{"compound": "monoclinic SnAl2O5", "space_group": "C2/m", "system": "temperature: 300, grain: 20", "method": "Boltzmann equation in PET-MAD, on a structure that the potential relaxed and DFT didn't", "relative coherence contribution to the lattice thermal conductivity at 300 K (BTE, machine-learned potential) [%]": 3.10, "four-phonon scattering fraction for heat-carrying phonons at 300 K (BTE, MLIP) [%]": 3.9, "κ-weighted median phonon MFP (MLIP, BTE, 300 K) [nm]": 32.6, "κph(300 K) along a from Boltzmann transport with a machine-learned force field [W/m-K]": 6.90, "MLIP-based phonon thermal conductivity in the b direction at 300 K from Boltzmann transport theory [W/m-K]": 15.65, "lattice thermal conductivity along the c axis at 300 K (BTE, MLIP) [W/m-K]": 11.76}
{"compound": "hexagonal SnGa2In6Ni9", "space_group": "P6/mmm", "method": "DFT (r2SCAN)", "volume [A^3/atom]": 16.4}
{"compound": "trigonal AlMnLiF6", "space_group": "P321", "system": "temperature: 300", "method": "Boltzmann equation in r2SCAN+U", "remark": "without scattering by spins", "isotropically averaged lattice contribution to the thermal conductivity at 300 K (DFT+U, r2SCAN functional) [W/m-K]": 3.00, "lattice thermal conductivity along the least conductive direction at 300 K (BTE, r2SCAN+U) [W/m-K]": 2.88, "κ_lat anisotropy ratio (max/min) at 300 K from BTE calculations using r2SCAN with a Hubbard U correction": 1.11}
{"compound": "TaPt2", "space_group": "Cmcm", "method": "DFT (r2SCAN)", "ρ [g/cm3]": 19.62, "decomposition energy (negative if stable) [meV atom⁻¹]": -64, "cohesive energy of the solid [eV per atom]": 7.26, "total density of states (TDOS) at EF [per eV per atom]": 0.35}
{"compound": "cubic dimanganese silicate", "space_group": "Fd-3m", "system": "temperature: 300", "method": "r2SCAN+U", "remark": "without scattering by spins", "maximum directional κL at 300 K from the r2SCAN+U phonon Boltzmann transport equation [W/m-K]": 7.68, "orientation-averaged κph at 300 K with all elements monoisotopic (Boltzmann transport, r2SCAN with a Hubbard U correction) [W/m-K]": 7.69, "a-axis lattice thermal conductivity κ_lat at 300 K (r2SCAN+U, phonon BTE) [W/m-K]": 7.68, "b-axis κL at 300 K from the phonon BTE with r2SCAN+U [W/m-K]": 7.68, "κph ∥ c (300 K, BTE, r2SCAN with Hubbard U) [W/m-K]": 7.68}
{"compound": "trigonal Zn2CaN2", "space_group": "P-3m1", "method": "DFT (r2SCAN)", "bulk elastic modulus [GPa]": 135}
{"compound": "Zr5NbN6", "space_group": "C2/m", "method": "linear response in r2SCAN", "λep": 1.25}
{"compound": "tetragonal Sb2O9S2", "space_group": "P41212", "method": "hybrid DFT (HSE06)", "computed energy band gap [eV]": 5.66}
{"compound": "CuGaF4", "space_group": "P21/c", "method": "r2SCAN+D4", "E_f [eV per atom]": -2.28}
{"compound": "BiCuO2", "space_group": "Pbca", "method": "r2SCAN+U", "bulk elastic modulus [GPa]": 37}
{"compound": "tetragonal silicon(IV) sulfide", "space_group": "P42/nmc", "system": "wavelength: 248, thickness: 2000, diameter: 50, bias: 3, gap: HSE06, bands: semilocal", "method": "HSE06, without spin-orbit coupling", "computed band gap energy Eg of the photodiode material [eV]": 2.72}
{"compound": "trigonal Pb2As", "space_group": "P-3m1", "method": "optB86b-vdW", "ρ [g/cm3]": 9.66, "total density of states (TDOS) at EF [per eV per atom]": 0.52}